Calculated properties

NiPtGeSi (P4mm) by PW91 (remark: doubtful) → density of states within about 0.2 eV of the Fermi level 0.227 states/eV per atom
ScZn2CuSe4 (I-42m), -3% biaxial strain in the (001) plane by optB86b-vdW → calculated smallest direct gap 1.604 eV
ordered Hf0.5Ti0.5O2 (Pmmm), -3.6% uniaxial strain along [100], other dimensions held by PBEsol → calculated smallest direct gap 1.987 eV
Al3GaCdZnO8 (R3m), -1.5% biaxial strain in the (0001) plane by PBEsol → lattice constant a 5.754 Å, lattice constant c 14.69 Å, density 5.398 g/cm³, mean distance to the nearest neighbour 1.931 Å, shortest distance from Ga to its first shell of neighbours 1.980 Å, longest distance from Ga to its first shell of neighbours 2.011 Å